GaCr5Se8 (space group F-43m), double counting: following, bands: pbesol, kelvin: 600 / PBEsol+DMFT at 600 K, paramagnetic / paramagnet's gap by DMFT 0.8 eV / paramagnet's largest lasting local moment along one axis by DMFT 4.57 μB / largest instantaneous local moment along one axis by DMFT 4.62 μB
Pr2Mn3CoGe4 (space group P-4m2) / PBEsol+DMFT at 600 K with a fixed double counting, paramagnetic (remark: 4f levels left out; 4f moments left out) / paramagnet's gap by DMFT 0.0 eV / instantaneous local moment by DMFT 3.55 μB / lasting local moment by DMFT 3.35 μB
Hf2TiN3 (space group I4/mmm), j: 0.0, double counting: following, bands: r2scan, kelvin: 600 / r2SCAN+DMFT at 600 K with J = 0 eV, paramagnetic / paramagnet's gap by DMFT 0.0 eV / mass enhancement by DMFT 1.15 / electronic heat capacity coefficient γ by DMFT, per formula unit 5.3 mJ/(mol K²) / paramagnet's largest lasting local moment along one axis by DMFT 0.10 μB / largest instantaneous local moment along one axis by DMFT 1.353 μB
Mn2VGa (space group Fm-3m), double counting: fixed, bands: r2scan, kelvin: 300 / r2SCAN+DMFT at 300 K with a fixed double counting, paramagnetic / paramagnet's gap by DMFT 0.0 eV / paramagnet's largest lasting local moment along one axis by DMFT 0.98 μB / largest instantaneous local moment along one axis by DMFT 2.36 μB
TiNb2C3 (space group C2/m) / r2SCAN+DMFT at 600 K with a fixed double counting, paramagnetic / paramagnet's gap by DMFT 0.0 eV / mass enhancement by DMFT 1.06 / electronic heat capacity coefficient γ by DMFT, per formula unit 4.8 mJ/(mol K²) / largest instantaneous local moment along one axis by DMFT 1.64 μB / paramagnet's largest lasting local moment along one axis by DMFT 0.05 μB
Ruddlesden–Popper Sr4V3O10, double counting: fixed, bands: r2scan, kelvin: 600 / r2SCAN+DMFT at 600 K with a fixed double counting, paramagnetic / paramagnet's gap by DMFT 0.0 eV / paramagnet's largest lasting local moment along one axis by DMFT 0.54 μB / largest instantaneous local moment along one axis by DMFT 1.61 μB
Co3Al2Sn2 (space group Immm) / PBEsol+DMFT at 600 K with a fixed double counting, paramagnetic / paramagnet's gap by DMFT 0.0 eV / mass enhancement by DMFT 1.56 / electronic heat capacity coefficient γ by DMFT, per formula unit 19.9 mJ/(mol K²) / instantaneous local moment by DMFT 1.351 μB / lasting local moment by DMFT 0.28 μB
FeSi-type chromium monosilicide, u: 8.3, j: 0.7, double counting: fixed, bands: r2scan, kelvin: 600 / r2SCAN+DMFT at 600 K with U = 8.3 eV, J = 0.7 eV and a fixed double counting, paramagnetic / paramagnet's gap by DMFT 0.0 eV / paramagnet's largest lasting local moment along one axis by DMFT 0.79 μB / largest instantaneous local moment along one axis by DMFT 2.12 μB; vs expt.: CrSi (P213): band gap = 0 eV (metallic, no gap)
Ca2CuNiN2 (space group Pmmm), double counting: fixed, bands: r2scan, kelvin: 600 / r2SCAN+DMFT at 600 K with a fixed double counting, paramagnetic / paramagnet's gap by DMFT 0.0 eV / paramagnet's largest lasting local moment along one axis by DMFT 0.19 μB / largest instantaneous local moment along one axis by DMFT 1.057 μB
HfW7 (space group Im-3m) / PBEsol+DMFT at 600 K with a fixed double counting, paramagnetic / paramagnet's gap by DMFT 0.0 eV / mass enhancement by DMFT 1.06 / electronic heat capacity coefficient γ by DMFT, per formula unit 6.9 mJ/(mol K²) / instantaneous local moment by DMFT 1.708 μB / lasting local moment by DMFT 0.04 μB
LaCoSb2 (space group P4/nmm) / r2SCAN+DMFT at 600 K with a fixed double counting, paramagnetic / paramagnet's gap by DMFT 0.0 eV / instantaneous local moment by DMFT 1.508 μB / lasting local moment by DMFT 0.68 μB
ScFe4Al8 (space group I4/mmm) / r2SCAN+DMFT at 600 K with a fixed double counting, paramagnetic / paramagnet's gap by DMFT 0.0 eV / instantaneous local moment by DMFT 1.834 μB / lasting local moment by DMFT 0.84 μB
Zr2Co2In (space group P4/mbm) / r2SCAN+DMFT at 600 K with a fixed double counting, paramagnetic / paramagnet's gap by DMFT 0.0 eV / mass enhancement by DMFT 1.35 / electronic heat capacity coefficient γ by DMFT, per formula unit 16.0 mJ/(mol K²) / instantaneous local moment by DMFT 1.426 μB / lasting local moment by DMFT 0.30 μB
Fe5Al4Si (space group P4/mmm) / r2SCAN+DMFT at 600 K with a fixed double counting, paramagnetic / paramagnet's gap by DMFT 0.0 eV / largest instantaneous local moment along one axis by DMFT 1.89 μB / lasting local moment by DMFT 1.11 μB
NiPtSn2 (space group P-3m1) / PBEsol+DMFT at 600 K with a fixed double counting, paramagnetic / paramagnet's gap by DMFT 0.0 eV / mass enhancement by DMFT 1.11 / electronic heat capacity coefficient γ by DMFT, per formula unit 4.5 mJ/(mol K²) / largest instantaneous local moment along one axis by DMFT 0.97 μB / paramagnet's largest lasting local moment along one axis by DMFT 0.05 μB
TiV2C3 (space group C2/m) / r2SCAN+DMFT at 600 K with a fixed double counting, paramagnetic / paramagnet's gap by DMFT 0.0 eV / mass enhancement by DMFT 1.17 / largest instantaneous local moment along one axis by DMFT 1.71 μB / paramagnet's largest lasting local moment along one axis by DMFT 0.12 μB
La12Co6Tl (space group Im-3) / PBEsol+DMFT at 600 K with a fixed double counting, paramagnetic / paramagnet's gap by DMFT 0.0 eV / mass enhancement by DMFT 1.20 / electronic heat capacity coefficient γ by DMFT, per formula unit 46.0 mJ/(mol K²) / largest instantaneous local moment along one axis by DMFT 1.45 μB / paramagnet's largest lasting local moment along one axis by DMFT 0.18 μB
In2Nb3S6 (space group P-62m) / PBEsol+DMFT at 600 K with a fixed double counting, paramagnetic / paramagnet's gap by DMFT 0.0 eV / mass enhancement by DMFT 1.09 / electronic heat capacity coefficient γ by DMFT, per formula unit 16.9 mJ/(mol K²) / instantaneous local moment by DMFT 1.692 μB / lasting local moment by DMFT 0.16 μB
Ti6ON (space group P-31c) / PBEsol+DMFT at 600 K with a fixed double counting, paramagnetic / paramagnet's gap by DMFT 0.0 eV / mass enhancement by DMFT 1.19 / electronic heat capacity coefficient γ by DMFT, per formula unit 11.9 mJ/(mol K²) / instantaneous local moment by DMFT 1.594 μB / lasting local moment by DMFT 0.08 μB
Ti5Si2C3 MAX phase / PBEsol+DMFT at 600 K with a fixed double counting, paramagnetic / paramagnet's gap by DMFT 0.0 eV / mass enhancement by DMFT 1.11 / electronic heat capacity coefficient γ by DMFT, per formula unit 6.7 mJ/(mol K²) / largest instantaneous local moment along one axis by DMFT 1.56 μB / paramagnet's largest lasting local moment along one axis by DMFT 0.08 μB
FeCo3Ge (space group R-3m), double counting: fixed, bands: pbesol, kelvin: 600 / PBEsol+DMFT at 600 K with a fixed double counting, paramagnetic / paramagnet's gap by DMFT 0.0 eV / paramagnet's largest lasting local moment along one axis by DMFT 2.59 μB / largest instantaneous local moment along one axis by DMFT 2.79 μB
BaNiGe (space group Pnma), double counting: fixed, bands: r2scan, kelvin: 600 / r2SCAN+DMFT at 600 K with a fixed double counting, paramagnetic / paramagnet's gap by DMFT 0.0 eV / mass enhancement by DMFT 1.16 / electronic heat capacity coefficient γ by DMFT, per formula unit 6.0 mJ/(mol K²) / paramagnet's largest lasting local moment along one axis by DMFT 0.07 μB / largest instantaneous local moment along one axis by DMFT 0.96 μB
Zr4Co2In5 (space group P2/m) / r2SCAN+DMFT at 600 K with a fixed double counting, paramagnetic / paramagnet's gap by DMFT 0.0 eV / mass enhancement by DMFT 1.11 / electronic heat capacity coefficient γ by DMFT, per formula unit 14.7 mJ/(mol K²) / instantaneous local moment by DMFT 1.416 μB / lasting local moment by DMFT 0.14 μB
Fe7Rh (space group Im-3m) / PBEsol+DMFT at 600 K with a fixed double counting, paramagnetic / paramagnet's gap by DMFT 0.0 eV / largest instantaneous local moment along one axis by DMFT 2.61 μB / paramagnet's largest lasting local moment along one axis by DMFT 2.27 μB
MgMn6Sn6 (space group P6/mmm), double counting: fixed, kelvin: 600 / r2SCAN+DMFT at 600 K with a fixed double counting, paramagnetic / paramagnet's gap by DMFT 0.0 eV / paramagnet's largest lasting local moment along one axis by DMFT 2.96 μB / largest instantaneous local moment along one axis by DMFT 3.26 μB
full-Heusler Fe2VSi, double counting: fixed, bands: r2scan, kelvin: 600 / r2SCAN+DMFT at 600 K with a fixed double counting, paramagnetic / paramagnet's gap by DMFT 0.0 eV
ilmenite NiTiO3 (space group R-3) / r2SCAN+DMFT at 600 K with a fixed double counting, paramagnetic / paramagnet's gap by DMFT 3.8 eV / instantaneous local moment by DMFT 1.861 μB / lasting local moment by DMFT 1.81 μB
Mn2VGe (space group I4/mmm), double counting: fixed, bands: pbesol, kelvin: 600 / PBEsol+DMFT at 600 K with a fixed double counting, paramagnetic / paramagnet's gap by DMFT 0.0 eV / lasting local moment by DMFT 2.24 μB / largest instantaneous local moment along one axis by DMFT 2.88 μB
ZrFe6Ge6 (space group P6/mmm) / PBEsol+DMFT at 600 K with a fixed double counting, paramagnetic / paramagnet's gap by DMFT 0.0 eV / mass enhancement by DMFT 2.81 / electronic heat capacity coefficient γ by DMFT, per formula unit 224.2 mJ/(mol K²) / largest instantaneous local moment along one axis by DMFT 2.04 μB / paramagnet's largest lasting local moment along one axis by DMFT 1.20 μB
ZrTi3N4 (space group Cmmm) / r2SCAN+DMFT at 600 K with a fixed double counting, paramagnetic / paramagnet's gap by DMFT 0.0 eV / mass enhancement by DMFT 1.19 / electronic heat capacity coefficient γ by DMFT, per formula unit 9.0 mJ/(mol K²) / instantaneous local moment by DMFT 1.448 μB / lasting local moment by DMFT 0.10 μB
FeAu3 (space group P4/mmm) / PBEsol+DMFT at 600 K with a fixed double counting, paramagnetic / paramagnet's gap by DMFT 0.0 eV / largest instantaneous local moment along one axis by DMFT 2.91 μB / lasting local moment by DMFT 2.84 μB
Ti3V2Si3 (space group P63/mcm) / PBEsol+DMFT at 600 K with a fixed double counting, paramagnetic / paramagnet's gap by DMFT 0.0 eV / mass enhancement by DMFT 1.22 / electronic heat capacity coefficient γ by DMFT, per formula unit 18.6 mJ/(mol K²) / instantaneous local moment by DMFT 1.844 μB / lasting local moment by DMFT 0.19 μB